Calculations on NiIr8 (I4/mmm) with SevenNet-0 (machine-learned potential) yield an elastic stiffness coefficient c44 of 90.94 GPa, a Poisson's ratio (Voigt–Reuss–Hill average) of 0.401, a speed of sound (longitudinal, polycrystalline) of 4.429 km s⁻¹, an isotropic aggregate V_S of 1.798 km s⁻¹ and a Θ_D (elastic) of 250.3 K.
Calculations on In3Sc2Sr (P4/mmm) with MACE-MPA-0 (machine-learned potential) yield an elastic stiffness coefficient c44 of 36.34 GPa and a Poisson's ratio (Voigt–Reuss–Hill average) of 0.327.